Ca2Cu4PtGe3 (P-4m2) by r2SCAN -> density of states N(E) averaged over approximately EF ± 0.4 eV 0.367 states/eV per atom
(11-20) rhombohedral NaZr2AsTe2 surface (No. 166), 5.9 Å film by PBEsol -> theoretical band gap 0.00 eV
orthorhombic W2Cr (No. 63) by MACE-MPA-0 (machine-learned potential) -> average volume per atom 14.7 Å³/atom
(11-20) trigonal Mg2CdZnO4 surface (No. 156), 8.3 Å film by PBEsol -> electron affinity χ 4.13 eV